Formula & Symmetry & System & measured & Theory & Remark & Result \\
\hline
BiMnO3 & P63cm & - & - & r2SCAN+rVV10, by a search for non-collinear orders & - & net magnetic moment (non-collinear calculation) 0.00 μB per formula unit \\
monoclinic molybdenum pentafluoride (MoF$_{5}$) & C2/m & - & - & r2SCAN+U+rVV10 & - & bulk elastic modulus 33 GPa \\
cubic Fr$_{4}$SnTe$_{4}$ & P-43n & - & - & HSE06 & - & calculated E$_{g}$^dir 2.32 eV \\
cubic RhBi & P2$_{1}$3 & - & - & PET-OMat, harmonic, on a structure that the potential relaxed and DFT didn't & - & wavenumber of the lowest-lying q = 0 optical phonon computed with an ML potential (negative for an unstable mode) 57 1/cm; ω$_{max}$(Γ) (MLIP, no LO-TO splitting) 124 1/cm; phonon ω$_{min}$ over cell-doubling q (ML potential, < 0 if imaginary) 30 1/cm; frequency of the most unstable phonon mode with a machine-learned interatomic potential (negative, or 0 if all modes are stable) 0 1/cm; MLIP maximum phonon frequency 133 1/cm; average phonon frequency from a machine-learning interatomic potential 89 1/cm \\
orthorhombic NiCoGeO$_{4}$ & Imma & - & - & r2SCAN+U & - & bulk elastic modulus 202 GPa \\
monoclinic GeWTe$_{3}$ & P2/m & - & - & the learned potential PET-MAD, at its own relaxed structure and not DFT's & - & equilibrium volume predicted by a machine-learned interatomic potential 33.71 A^3/atom; formation energy from a machine learning potential at its own optimized geometries 0.076 eV/atom; energy relative to competing phases from a machine-learning potential at its own optimized geometries 178 meV atom⁻¹ \\
tetragonal K$_{2}$TlBi$_{2}$F$_{10}$ & P4/m & (211) surface plane & - & r2SCAN & perhaps lowered by a distortion & specific surface energy 0.32 J m⁻² \\
monoclinic BiInTe$_{3}$ & P2$_{1}$/m & (101) surface plane & - & r2SCAN+rVV10 & - & ionization energy 5.02 eV \\
cubic Mn$_{2}$CuGa & Fm-3m & (110) surface plane & - & r2SCAN & - & workfunction 4.49 eV \\
monoclinic ZnGeSiO$_{5}$ & Pc & - & - & r2SCAN & - & average volume per atom 15.0 A^3/atom \\
NbV2C2 & R-3m & - & - & r2SCAN & - & bulk elastic modulus 243 GPa \\
SC16 gallium arsenide & - & - & - & G0W0@HSE06 with spin-orbit coupling & - & E$_{inv}$ (G0W0, negative for inverted bands) -0.02 eV; G₀W₀ margin of the topological class 0.02 eV; lasting inversion energy from one-shot GW -0.02 eV \\
Ta4MnC3 & #194 & - & - & r2SCAN & - & average volume per atom 12.9 A^3/atom \\
rhombohedral calcium phosphide (Ca$_{3}$P$_{2}$) & R-3c & (11-20) surface plane & - & r2SCAN & - & specific surface energy 0.82 J m⁻² \\
orthorhombic nickel ferrite (NiFe$_{2}$O$_{4}$) & Imma & - & NiFe2O4 (inverse spinel, Fd-3m): saturation moment per atom 0.343 μB (0 K) & r2SCAN+U & - & net spin moment 0.00 Bohr magnetons per atom \\
BiTaO4 & P-1 & - & - & r2SCAN & - & net spin moment 0.00 Bohr magnetons per atom \\
NbN2 & Immm & - & - & r2SCAN & - & volumetric mass density 5.20 g/cm3; energy relative to competing phases 273 meV atom⁻¹; cohesive energy of the solid 6.02 eV/atom; electronic density of states at the Fermi level N(E$_{F}$) 0.04 per eV per atom \\
rhombohedral ScGa$_{4}$N$_{5}$ & R3m & - & - & r2SCAN & - & volumetric mass density 5.65 g/cm3; energy relative to competing phases 89 meV atom⁻¹; cohesive energy of the solid 4.80 eV/atom \\
V2SiO6 & P21/c & - & - & r2SCAN+U & - & formation energy from the elements -2.64 eV/atom \\
rhombohedral SrZr(BO$_{3}$)$_{2}$ & R-3 & - & - & DD-r2SCANH with spin-orbit coupling & - & E$_{g}$^dir − E$_{g}$ (DD-r2SCANH) 0.00 eV \\
monoclinic GeW$_{2}$O$_{7}$ & P2/c & - & - & r2SCAN+U+rVV10 & - & formation energy from the elements -1.99 eV/atom \\
monoclinic Mn$_{2}$HfSe$_{4}$ & P2/m & - & - & r2SCAN+rVV10 & - & maximum local magnetic moment 4.30 μ_B; magnetisation μ$_{0M}$ 0.00 T; energy by which FM order is favored over the best competing order -137 meV per magnetic atom \\
triclinic PdZrF$_{8}$ & P-1 & - & - & r2SCAN+rVV10 & - & average volume per atom 12.6 A^3/atom \\
Fe3GaVO8 & Cm & - & - & r2SCAN+U & - & calculated energy band gap 1.48 eV \\